Simulation summary

| formula | symmetry | system | functional | result |
|---|---|---|---|---|
| YAlN2 | Pna21 | (010) face, d_slab = 3.5 Å | r2SCAN+D3(BJ)-ATM | E_vac − E_CBM 1.7 eV |
| rhombohedral double perovskite Ba2BiSbO6 | - | Ba-site Sr, sublattice concentration 1/8 | DFT (r2SCAN) | lattice parameter a 6.074 angstrom; unit cell dimension c 14.66 angstrom; average bond length at the dopant site (3 nearest neighbors) 2.607 angstrom; volume change per atom -0.663 % |
| TeAsCl | P3m1 | isolated sheet, 1 ML | HSE06+D3(BJ) | theoretical band gap 2.4 eV |
| NaBH3 | P-1 | neutral B self-interstitial, simulation box of 60 atoms | TASK | net magnetic moment of the simulation cell (spin only) 1 μB; largest single-site spin moment (m_max) 0.231 μB |
| Hf2Zr2TiSe10 | Cm | sheet, 1 layer | HSE06+D3 | theoretical direct gap E_g,dir 0.971 eV |
| TiVO4 | I41md | - | DFT-LDA | density of electronic states g(E) within roughly 0.4 eV on either side of the Fermi level 0.342 states/eV per atom; spin polarisation in the vicinity of the Fermi level 71.17 %; largest single-site spin moment (m_max) 0.898 μB |
| CdS | Pmmn | S-site Cl (site 1 of 2), sublattice concentration 1/12 | DFT (r2SCAN) | lattice parameter a 4.218 angstrom; b-axis length 13.06 angstrom; unit cell dimension c 6.203 angstrom; average bond length at the dopant site (4 nearest neighbors) 2.735 angstrom; volume change per atom 2.769 % |
| K2NaCrH6 | Fm-3m | (110) face, d_slab = 11.4 Å | MACE-MPA-0+D3(BJ) (machine-learned potential) | γ_surf 0.7 J/m² |
| La2Pd3AgP4 | P-4m2 | neutral Pd-on-Ag antisite, simulation box of 40 atoms | optB88-vdW | density of electronic states g(E) within roughly 0.4 eV on either side of the Fermi level 0.329 states/eV per atom |
| HfTiNiSi2 | Pmc21 | - | hybrid DFT (HSE06) | bulk elastic modulus 172 GPa |
| Mg2Ga | P63/mmc | (0001) face, d_slab = 14.4 Å | HSE12 | density of electronic states g(E) within roughly 0.2 eV on either side of the Fermi level 0.339 states/eV per atom |
| ScBr3 | - | Br-site Te in a sheet, sublattice concentration 1/24 | MACE-MPA-0 (machine-learned potential) | substitutional energy 2.1 eV |